| Formula | Symmetry | Method | Result |
|---|---|---|---|
| rhombohedral GdNi3 | R-3m, rhombohedral | r²SCAN | nearest neighbours (Ni–Ni) 2.42 Å; nearest neighbours (Gd–Ni) 2.84 Å |
| monoclinic LiPb2IO6 | C2/m, monoclinic | r²SCAN | electron effective mass 1.20 electron masses |